First-principles data

| Crystal | Symmetry | Case | Theory | Remark | Result | expt. |
|---|---|---|---|---|---|---|
| tetragonal Tl2CdGeTe4(100) surface | #121 | - | r2SCAN+rVV10 | - | specific surface energy 0.32 J/m^2 | - |
| tetragonal AgHg2GaS4 | #121 | - | r2SCAN+rVV10 | - | average volume per atom 23.4 Å³ per atom | - |
| cubic Gd3InO | #221 | - | r2SCAN meta-GGA | - | theoretical density 8.85 g/cm³; E_compound − E_competing phases 1 meV per atom; crystal binding energy relative to isolated atoms 4.99 eV per atom; N(E_F) 0.41 per eV per atom | - |
| rhombohedral Zr3C2 | #166 | - | r2SCAN meta-GGA | - | magnetization M 0.00 Bohr magnetons per atom | - |
| ZrSn2 | Fddd | (001) surface | r2SCAN meta-GGA | - | specific surface energy 1.31 J/m^2 | - |
| monoclinic Cs15NaTa8I48 | #8 | - | r2SCAN+rVV10 | - | E_form -1.11 eV per atom | - |
| NaZn4As3 | R-3m | - | r2SCAN meta-GGA | - | modulus of rigidity (G) 30 GPa; E-modulus 74 GPa | - |
| monoclinic C6H4B2N2SeCl6 | #15 | Cl-site S | the study of a defect in DD-RSH-CAM (with r2SCAN+rVV10's lattice and size correction) | - | DD-RSH-CAM donor ionization energy 2.29 eV; acceptor charge transition level (CTL) of the defect above E_V in DD-RSH-CAM 2.97 eV; DD-RSH-CAM depth of the defect's deepest level from the nearer band edge 1.80 eV | - |
| rhombohedral BiFeO3 | - | - | r2SCAN+rVV10 | - | maximum on-site magnetic moment 3.74 μ_B; μ_0M 0.00 T; FM stabilisation energy against the most favourable competing order -293 meV per magnetic atom | ordered moment 3.75 μB (R3c, for Fe); BiFeO3 (R3c): saturation magnetisation 0.01488 T (film, 298 K, weak ferromagnetism, maximum field 2387 kA/m) |
| hexagonal Ba3Al5(0001) surface | #194 | - | r2SCAN meta-GGA | - | specific surface energy 0.45 J/m^2 | - |
| TaTe2 | P63/mmc | - | DFT-LDA | - | bulk modulus 43 GPa | - |
| monoclinic Nb2Te2S(10-1) surface | #11 | - | r2SCAN+rVV10 | - | workfunction 4.56 eV | - |
| MnNb2O6 | Pbcn | - | r2SCAN meta-GGA | - | maximum on-site magnetic moment 4.11 μ_B; μ_0M 0.00 T; FM stabilisation energy against the most favourable competing order -3 meV per magnetic atom | - |
| orthorhombic PbMgSnO3 | #62 | spin polarization neglected | r2SCAN meta-GGA | - | E_form -1.79 eV per atom | - |
| hexagonal V36Rh17SiC18 | #187 | - | r2SCAN meta-GGA | - | computed band gap 0.00 eV | - |
| tetragonal Sc3SnO | #127 | - | r2SCAN+rVV10 | - | magnetization M 0.00 Bohr magnetons per atom | - |
| tetragonal RbLaSe4 | #125 | - | r2SCAN+rVV10 | - | E_form -1.42 eV per atom | - |
| tetragonal V2FeB2(201) surface | #127 | - | r2SCAN meta-GGA | - | r2SCAN-calculated hydrogen adsorption energy ΔE_H -0.86 eV; r2SCAN-calculated sulfur adsorption energy ΔE_S -2.49 eV; r2SCAN-calculated ΔΔE_ads(H − S) 1.63 eV | - |
| tetragonal Ba8Ag7InTe8F8(101) surface | #119 | - | r2SCAN+rVV10 | - | specific surface energy 0.48 J/m^2 | - |
| monoclinic Be16Si16BiAs31 | #5 | - | r2SCAN, without spin-orbit coupling, over all directions | - | effective mass of electrons 0.45 m_0 | - |
| triclinic BaSi7P10(001) surface | #1 | - | r2SCAN meta-GGA | may be polar | specific surface energy 0.79 J/m^2 | - |
| orthorhombic ReOs | #51 | spin polarization neglected | r2SCAN meta-GGA | - | E_form -0.10 eV per atom | - |
| NaLaSe2 | R-3m | - | the study of doping limits (r2SCAN, against HSE06's band edges) | - | n-type Fermi-level limit below E_C -0.17 eV; p-type doping limit relative to the valence band maximum 0.66 eV; lesser of the p-type doping limit above E_V and the n-type doping limit below E_C -0.17 eV | - |
| monoclinic CuIn2AsTe2(010) surface | #9 | - | r2SCAN meta-GGA | on (010), next to In and Te | ΔE‡_diss from H2(g) (r²SCAN) 0.893 eV; H2 dissociation TS energy (r2SCAN) 0.89 eV; r2SCAN final-state (FS) energy of H2 split into neighbouring adsorbates 0.63 eV | - |